Task: estimate the r2SCAN+rVV10 with HSE06 band edges result for TiNBr/Bi2Te2Se bilayer (remark: unreliable, as it has next to no gap; this method failed a lab check: barrier for holes).
Answer: valence band offset ΔEv (positive if lower in the top layer) 1.282 eV

Task: estimate the r2SCAN+rVV10 with HSE06 band edges result for tetragonal YSi2 (001) on monoclinic Gd3BiO3 (100) (remark: this method failed a lab check: a barrier's change between two metals on one substrate; 4f levels left out).
Answer: ΦBn 0.88 eV and ΦBp -0.26 eV

Q: What does r2SCAN with HSE06 band edges give for Be3In on amorphous ZrO2 (remark: a learned potential made the glass; doubtful)?
A: The ΦBp is 4.221 eV.

Task: estimate the r2SCAN+rVV10 with HSE06 band edges result for La(111) on Al2O3(100) (β-gallia structure).
Answer: ΦBn 1.47 eV

Task: estimate the r2SCAN+rVV10 with HSE06 band edges result for hexagonal Tc (10-10) on trigonal Ag2BaS2 (10-11) (remark: this method failed a lab check: a barrier's change between two metals on one substrate).
Answer: ΦBn -0.14 eV and ΦBp 2.13 eV

Task: estimate the r2SCAN+rVV10 with HSE06 band edges result for Pbam Y4C5(010) on Pnma Ca2SiO4(100) (remark: this method failed a lab check: a barrier's change between two metals on one substrate).
Answer: ΦBn 1.08 eV and ΦBp 4.85 eV

Q: What does r2SCAN+rVV10 with HSE06 band edges give for orthorhombic LaRh (001) on hexagonal AlN (10-10) (remark: this method failed a lab check: a barrier's change between two metals on one substrate)?
A: The ΦBn is 2.88 eV and the ΦBp is 2.76 eV.

Task: estimate the r2SCAN+rVV10 result for cubic CoGa (110) grown on hexagonal LaCu2 (10-11).
Answer: ideal work of separation (W_sep) 2.72 J/m2, minimum interfacial distance 2.36 Å and ΔΦ (film relative to the substrate) 1.84 eV

Task: estimate the HSE06 with r2SCAN's spin-orbit shift result for Mo0.5W0.5S2 on GeI2.
Answer: computed band gap of the bottom layer 2.665 eV and computed band gap of the top layer 2.051 eV

Task: estimate the r2SCAN+rVV10 result for defect chalcopyrite ZnIn2Se4 (001) grown on tetragonal SrTiN2 (001).
Answer: ideal work of separation (W_sep) 1.14 J/m2, minimum interfacial distance 2.11 Å and interfacial dipole shift 1.98 eV

Q: What does r2SCAN give for InAlAs2 (001) with a Na overlayer?
A: The specific interfacial energy is -0.93 J/m2.

Task: estimate the HSE06 with r2SCAN's spin-orbit shift result for GaSe/HfS2 bilayer.
Answer: computed band gap of the bottom layer 2.007 eV and computed band gap of the top layer 2.983 eV

Q: What does r2SCAN with hybrid band edges give for the a-B2Hf2O7/GaN interface (remark: a learned potential made the glass)?
A: The hole tunneling barrier is 1.374 eV.

Q: What does r2SCAN+rVV10 with HSE06 band edges give for X1-La2SiO5 (100) grown on triclinic Bi4O7 (010)?
A: The valence band offset ΔEv (positive if lower in the substrate) is -0.40 eV and the conduction band offset ΔEc (positive if lower in the substrate) is 3.75 eV.

Q: What does r2SCAN+rVV10 with HSE06 band edges give for MAX-phase Ti2AlN (10-10) on cubic LuNiSb (110) (remark: this method failed a lab check: a barrier's change between two metals on one substrate)?
A: The ΦBn is 0.31 eV and the ΦBp is 0.03 eV.

Task: estimate the r2SCAN with HSE06 band edges result for ZnO (10-10) with a LaZn5 overlayer (remark: this method failed its lab check).
Answer: ΦBn -0.23 eV and ΦBp 2.73 eV